Within PBE+U, Pb2FeGe2O7 in P-421m is found to have a mean atomic volume of 16 A^3/atom.
Within DFT (LDA), a sheet of CdTeMoO6 is found to have a conduction band minimum below the vacuum level of 4.9 eV.
HfZr2GeS8 in P-4m2 was studied in MACE-MPA-0 (machine-learned potential) (remark: without LO-TO splitting), where its highest optical phonon frequency at Γ equals 324 cm⁻¹.
TiTaN in Cmmm was studied in PW91, where its mean atomic volume equals 13 A^3/atom.
SiGeO4 in P-4m2 was studied in DFT (LDA) (remark: doubtful: it relaxed to a cell whose proportions differ from the given one's by over 8%), where its formation energy from the elements equals -2.3 eV atom⁻¹.
FePtNi2 in P2/m was studied in DFT-PBEsol, where its mean atomic volume equals 12 A^3/atom.
TiTa2Nb2N5 in C2/m (+3% equibiaxial strain in (010)) was studied in DFT-PBEsol, where its near-Fermi-level density of states (DOS, window half-width ≈ 0.2 eV) equals 0.368 states/eV per atom, its E_strained − E_unstrained equals 37.45 meV/atom and its average in-plane stress (σxx + σyy)/2 (tensile > 0) equals 17.84 GPa.
Within rev-vdW-DF2, Mo2SSeTe2 in P3m1 (+2% equibiaxial strain in (0001)) is found to have a mean atomic volume of 23 A^3/atom.
Cs2Sn2Cl3Br3 in Pmm2 (+2.4% equibiaxial strain in (001)) was studied in DFT-PBEsol, where its hole conductivity effective mass (directional harmonic mean) equals 0.094 m₀, its E_strained − E_unstrained equals 4.006 meV/atom and its average in-plane stress (σxx + σyy)/2 (tensile > 0) equals 0.727 GPa.
Within MACE-MPA-0+D3(BJ) (machine-learned potential), Hg3S2Se in P3m1 is found to have a mean atomic volume of 27 A^3/atom.
Ba2SrTi3O9 in Cmmm ([100] axis strained uniaxially by +1.2%) was studied in SevenNet-l3i5 (machine-learned potential), where its mean atomic volume equals 13 A^3/atom.
CaMnNiP2 in I-4m2 was studied in SevenNet-0 (machine-learned potential) (remark: doubtful: it relaxed to a cell whose proportions differ from the given one's by over 8%; without LO-TO splitting), where its highest optical phonon frequency at Γ equals 352 cm⁻¹.
Within SevenNet-0 (machine-learned potential), YLuO3 in R-3c is found to have a minimum optical phonon frequency ω_min at the Γ point (imaginary modes negative) of -197.2 cm⁻¹.
Within DFT (LDA), Nb3MoRu5Co3 in Pmm2 (+2% uniaxial strain along [001], other dimensions held) is found to have a near-Fermi-level density of states (DOS, window half-width ≈ 0.4 eV) of 1.041 states/eV per atom, an E_strained − E_unstrained of 6.115 meV/atom and a stress along the uniaxial loading direction (positive for tension) of 7.330 GPa.
Cd4HgS2Te3 in Cm (-1% equibiaxial strain in (100)) was studied in MACE-MPA-0 (machine-learned potential), where its mean atomic volume equals 32 A^3/atom.
Within SCAN, Hf2V2Si3Ge in Pm (+2.4% equibiaxial strain in (001)) is found to have a near-Fermi-level density of states (DOS, window half-width ≈ 0.2 eV) of 0.542 states/eV per atom.
Ba3ZrHf2O9 in P4/mmm ([001] axis strained uniaxially by -1.5%) was studied in revPBE (remark: doubtful), where its hole conductivity effective mass (directional harmonic mean) equals 1.171 m₀.
Within DFT-r2SCAN, ZnPtO3 in Cmcm (P = 4 GPa) is found to have a computed electronic band gap of 1.5 eV.
Within DFT (LDA), Pb2TiTaO6 in P4/mmm ([100] axis strained uniaxially by +0.5%) (remark: doubtful) is found to have a net magnetization of 0.0 Bohr magnetons per atom.
Within DFT-PBEsol, YAlN2 in P4/mmm is found to have an electron band mass of 0.07 m₀.
AlBN2 in P-3m1 (P = 1.5 GPa) was studied in PBEsol+D3, where its hole conductivity effective mass (directional harmonic mean) equals 2.347 m₀.
Within DFT (LDA), YSc2Ga3N6 in P3m1 is found to have an electron band mass of 0.38 m₀.
RbAsTe2 in P4/mbm was studied in DFT-r2SCAN, where its formation energy from the elements equals -0.3 eV atom⁻¹.
Rh2AgCu3 in Pm was studied in MACE-MPA-0 (machine-learned potential), where its incompressibility equals 148 GPa.
ordered Sc0.8Ga0.2N in R-3m was studied in optB86b-vdW, where its electron band mass equals 0.32 m₀.
Within MACE-MPA-0 (machine-learned potential), InAlSb2 in P-4m2 (-2.25% biaxial strain in the (001) plane) (remark: without LO-TO splitting) is found to have a highest optical phonon frequency at Γ of 290 cm⁻¹.
Within rev-vdW-DF2, GeBi2Se2Te2 in Imm2 is found to have a mean atomic volume of 32 A^3/atom.
ordered Ga0.5Al0.5P in R3m (+2.4% equibiaxial strain in (0001)) was studied in DFT-PBE, where its E_strained − E_unstrained equals 13.33 meV/atom and its average in-plane stress (σxx + σyy)/2 (tensile > 0) equals 4.048 GPa.
As measured, CdSnCu2Se4 (tetragonal, I-42m) has a density of 5.75 g/cm³ (experimental density). CdSnCu2Se4 in C2 was studied in PBE+D3(BJ), where its density equals 6.953 g/cc, its average distance from each atom to its closest neighbor equals 2.566 Å, its lattice parameter a equals 7.768 Å, its b equals 7.772 Å, its lattice parameter c equals 6.597 Å and its angle β between the conventional lattice vectors a and c equals 126.0 deg.
Within SevenNet-0 (machine-learned potential), Mn2CO in P-6m2 is found to have a minimum optical phonon frequency ω_min at the Γ point (imaginary modes negative) of -44.59 cm⁻¹.
TiTaRu2 in Fm-3m was studied in DFT-PBEsol, where its computed electronic band gap equals 0.0 eV.
Within PET-OMAD-S (machine-learned potential), ordered Sn0.5Si0.5C in P3m1 is found to have an incompressibility of 163 GPa.